Calculated properties

Q: What does transition-state theory on rev-vdW-DF2//r2SCAN+rVV10 give for H2 adsorbed on a-SiO2 (4.1 OH/nm²) bearing O-WCl4* from O-H* + WCl5 → O-WCl4* + HCl (at a gas pressure of 10 Pa, in a 1.45 nm² simulation cell) (remark: not checked against measurements; one patch of a glass that a learned potential made; the precursor's own reaction is doubtful; the slab has a lower form)?
A: The log10 of the equilibrium fractional coverage by the intact molecule, ignoring reactions (250 °C) is -7.5.

Q: What does transition-state theory on HSE06-D3(BJ)//r2SCAN+rVV10 give for H2 adsorbed on a full inhibitor layer of (dimethylamino)dimethyl(octyl)silane (bound by SiMe2(nOct)(NMe2) + H* → SiC10H23* + C2H7N; 2.7 per nm²) on amorphous Al2O3 with 7.2 OH/nm² (at a gas pressure of 10 Pa, in a 1.11 nm² simulation cell) (remark: r2SCAN+rVV10 missed its lab check on layers' densities and losses; includes a surface proton's move; one patch of a glass that a learned potential made; the slab has a lower form)?
A: The log10 of the equilibrium fractional coverage by the intact molecule, ignoring reactions (250 °C) is -8.2.

Q: What does transition-state theory on optB88-vdW//r2SCAN+rVV10 give for MoO2Cl2 adsorbed on OH-terminated hexagonal La2O3(0001) at a coverage of 10.0 OH nm⁻² (at a gas pressure of 10 Pa, in a 1.20 nm² simulation cell) (remark: not checked against measurements; includes a surface proton's move; the slab has a lower form; the surface has many forms, and lower ones may exist)?
A: The log10 of the equilibrium fractional coverage by the intact molecule, ignoring reactions (250 °C) is 0.0.

Task: estimate the transition-state theory on r2SCAN+rVV10 result for dicarbonyl(cyclopentadienyl)cobalt adsorbed on a full inhibitor layer of aniline (bound by aniline → C6H6N* + ½ H2; 2.0 per nm²), less one molecule per cell, on bare Co(0001) slab (at a gas pressure of 10 Pa, in a 1.47 nm² simulation cell) (remark: not checked against measurements; with estimated vibrations).
Answer: log10 of the equilibrium fractional coverage by the intact molecule, ignoring reactions (250 °C) 0.0

Task: estimate the transition-state theory on r2SCAN+rVV10 result for MoCl5 adsorbed on a full inhibitor layer of ethanol (bound by EtOH + OH* → C2H5O* + H2O; 3.4 per nm²) on amorphous WO3 with 4.1 OH per nm² (a model of tungsten's native oxide) (1.46 nm² cell, gas at 10 Pa) (remark: not checked against measurements; one patch of a glass that a learned potential made; with estimated vibrations).
Answer: log10 of the equilibrium fractional coverage by the intact molecule, ignoring reactions (400 °C) -5.8

Task: estimate the transition-state theory on optB88-vdW//r2SCAN+rVV10 result for HfCl4 adsorbed on a full inhibitor layer of (tert-butyl)(dimethylamino)dimethylsilane (bound by SiMe2(tBu)(NMe2) → SiC8H20N* + ½ H2; 2.0 per nm²) on bare W(110) slab (at a gas pressure of 10 Pa, in a 1.48 nm² simulation cell) (remark: not checked against measurements; it binds more strongly between the inhibitors; rates may be too high at low temperature; with estimated vibrations).
Answer: log10 of the equilibrium fractional coverage by the intact molecule, ignoring reactions (250 °C) -7.2

Task: estimate the transition-state theory on optB88-vdW//r2SCAN+rVV10 result for MoOCl4 adsorbed on bare Ru(10-10) (0.92 nm² cell, gas at 10 Pa) (remark: not checked against measurements; a bond of the adsorbed molecule is much longer than in the gas; its electronic state is in doubt; r2SCAN+rVV10's magnetism here may be an artefact).
Answer: log10 of the equilibrium fractional coverage by the intact molecule, ignoring reactions (250 °C) 0.0

Task: estimate the transition-state theory on rev-vdW-DF2//r2SCAN+rVV10 result for H2 adsorbed on Cu2O(100) with 5.6 bridging OH per nm² (a model of copper's native oxide), carrying the product of Ru(C6H6)(chd) → C12H13Ru* + H* (by C-H scission, and then H2O leaves to the gas, taking the surface's OH with it) (at a gas pressure of 10 Pa, in a 1.43 nm² simulation cell) (remark: not checked against measurements; the precursor's own reaction is doubtful).
Answer: log10 of the equilibrium fractional coverage by the intact molecule, ignoring reactions (250 °C) -8.0

Task: estimate the transition-state theory on optB88-vdW//r2SCAN+rVV10 result for tricarbonyl(trimethylenemethane)ruthenium adsorbed on a full inhibitor layer of butanethiol (bound by BuSH + NH2* → C4H9S* + NH3; 3.4 per nm²), less one molecule per cell, on Si(100)-(2×1) with one Si–NH2 and one Si–H per dimer and all Si–NH2 sites along the same edge of the row (at a gas pressure of 10 Pa, in a 1.18 nm² simulation cell) (remark: not checked against measurements; with estimated vibrations).
Answer: log10 of the equilibrium fractional coverage by the intact molecule, ignoring reactions (250 °C) -6.6

Q: What does transition-state theory on optB88-vdW//r2SCAN+rVV10 give for HfCl4 adsorbed on a full inhibitor layer of (dimethylamino)trimethylsilane (bound by SiMe3(NMe2) → SiC5H14N* + H*; 2.7 per nm²) on CoSi2(111) (bare, Si-Co-Si termination) (at a gas pressure of 10 Pa, in a 1.10 nm² simulation cell) (remark: not checked against measurements; with estimated vibrations)?
A: The log10 of the equilibrium fractional coverage by the intact molecule, ignoring reactions (250 °C) is -8.7.

Q: What does transition-state theory on HSE06-D3(BJ)//r2SCAN+rVV10 give for bis(ethylcyclopentadienyl)ruthenium adsorbed on OH-covered m-HfO2(-111) (terminal hydroxyls: 2.3 nm⁻², bridging hydroxyls: 2.3 nm⁻²) (at a gas pressure of 10 Pa, in a 1.31 nm² simulation cell) (remark: not checked against measurements)?
A: The log10 of the equilibrium fractional coverage by the intact molecule, ignoring reactions (250 °C) is -2.3.

Task: estimate the transition-state theory on r2SCAN+rVV10 result for H2O adsorbed on a full inhibitor layer of butanal (bound by butanal → C4H7O* + H*; 3.8 per nm²) on clean TiSi2(001) with the C54 structure (at a gas pressure of 10 Pa, in a 1.57 nm² simulation cell) (remark: this method missed its lab check on layers' densities and losses; the slab has a lower form).
Answer: log10 of the equilibrium fractional coverage by the intact molecule, ignoring reactions (250 °C) -5.8

Task: estimate the transition-state theory on optB88-vdW//r2SCAN+rVV10 result for HfCl4 adsorbed on a full inhibitor layer of CF3C2H4SH (bound by CF3C2H4SH → C3H4SF3* + ½ H2; 6.1 per nm²), less one molecule per cell, on bare Cu(111) (1.48 nm² cell, gas at 10 Pa) (remark: not checked against measurements; the reference layer relaxed to a lower form; with estimated vibrations).
Answer: log10 of the equilibrium fractional coverage by the intact molecule, ignoring reactions (250 °C) -8.0

Task: estimate the transition-state theory on r2SCAN+rVV10 result for AlCl3 adsorbed on a full inhibitor layer of aniline (bound by aniline → C6H6N* + ½ H2; 2.6 per nm²), less one molecule per cell, on bare Mo(110) (1.54 nm² cell, gas at 10 Pa) (remark: not checked against measurements; with estimated vibrations).
Answer: log10 of the equilibrium fractional coverage by the intact molecule, ignoring reactions (250 °C) 0.0

Task: estimate the transition-state theory on rev-vdW-DF2//r2SCAN+rVV10 result for TiI4 adsorbed on a full inhibitor layer of aniline (bound by aniline → C6H6N* + ½ H2; 4.5 per nm²), less one molecule per cell, on bare TiN(100) (1.78 nm² cell, gas at 10 Pa) (remark: not checked against measurements; its electronic state is in doubt; with estimated vibrations).
Answer: log10 of the equilibrium fractional coverage by the intact molecule, ignoring reactions (400 °C) -10.1

Q: What does transition-state theory on r2SCAN+rVV10 give for tricarbonyl(2,3-dimethylbutadiene)ruthenium adsorbed on β-Si3N4(0001) with 6.0 Cl and 6.0 NH per nm² (1.50 nm² cell, gas at 10 Pa) (remark: not checked against measurements)?
A: The log10 of the equilibrium fractional coverage by the intact molecule, ignoring reactions (250 °C) is -10.1.